First-principles data

PBEsol predicts that Cd1 Ge2 O7 Sn1 (C2) (+1% [100] uniaxial strain) has a calculated bandgap of 1.83 eV.
PBE gives B5 N6 Sb1 (P3m1) an average volume per atom of 7.4 A^3/atom.